crystal	symmetry	system	theory	remark	result
CuAu-type silver indium disulfide	-	-	DFT (PBEsol)	-	energy relative to the ordered Pmn21 structure -62.89 meV/atom
yttrium copper oxide (YCuO₃)	Pbcm, no. 57	-	r2SCANh	doubtful: the result may have an error that comes from the set-up or the analysis	energy at which optical absorption first reaches 10 per micrometre 2.562 eV; spectral reflectance at 589 nm 23.64 %; refractive index at a wavelength of 589 nm 2.892; refractive index at a wavelength of 193 nm 1.645; imaginary part of the refractive index at 193 nm 0.510
intermetallic Cu₂Al₅	I4/mmm, no. 139	-2.25% biaxial strain in the (100) plane, other dimensions held	SevenNet-0 (machine-learned potential)	-	elastic strain energy 9.021 meV/atom; average in-plane stress (tensile positive) -4.590 GPa
Au4Zn5	I4/mmm	-	MS1	-	average DOS within approximately ±0.2 eV of the Fermi level 0.220 states/eV per atom
Cd₂Sn₂SiO₈	C2/m, no. 12	at 10 GPa	r2SCAN meta-GGA	-	cell parameter a 13.15 Å; unit-cell edge length b 3.078 Å; lattice parameter c 9.410 Å; calculated density 6.770 g/cm3; mean distance to the closest neighbouring atom 1.913 Å; minimum distance from Sn to its nearest neighbors 1.935 Å
cadmium rhodium silicide (CdRhSi₂)	P4/nmm, no. 129	-	DFT (PBEsol)	-	average DOS within approximately ±0.2 eV of the Fermi level 0.294 states/eV per atom
tantalum platinum selenide (TaPt₃Se₈)	C2/m, no. 12	at 2 GPa	DFT-LDA	-	average DOS within approximately ±0.4 eV of the Fermi level 0.342 states/eV per atom
MnGeTe₄	C2/m, no. 12	-	r2SCAN+rVV10	-	average DOS within approximately ±0.2 eV of the Fermi level 0.510 states/eV per atom; spin polarization near the Fermi level 18.54 %; shear modulus (VRH average) 14.18 GPa; VRH Young's modulus 38.39 GPa; maximum site-projected spin moment 3.571 Bohr magnetons; Hill-averaged Poisson ratio 0.354
Hg₂Zn₂SeTe₃	P-4m2, no. 115	-	r2SCAN meta-GGA	-	energy at which optical absorption first reaches 10 per micrometre 1.586 eV; spectral reflectance at 589 nm 31.90 %; refractive index at a wavelength of 589 nm 3.344; imaginary part of the refractive index at 589 nm 0.879; refractive index at a wavelength of 193 nm 1.740; imaginary part of the refractive index at 193 nm 2.144
intermetallic Mg₁₂Zn₂In₃Ga	P-6, no. 174	+3% biaxial strain in the (10-10) plane, other dimensions held	HSE06 hybrid DFT	-	average DOS within approximately ±0.4 eV of the Fermi level 0.359 states/eV per atom; elastic strain energy 11.85 meV/atom; average in-plane stress (tensile positive) 2.620 GPa
gold aluminum oxide (AuAlO₂)	Pna2₁, no. 33	-	TM	-	directionally averaged hole effective mass (harmonic mean) 1.799 m_e
La₂NBi	P4/nmm, no. 129	-	DFT (PBEsol)	-	formation energy -1.30 eV atom⁻¹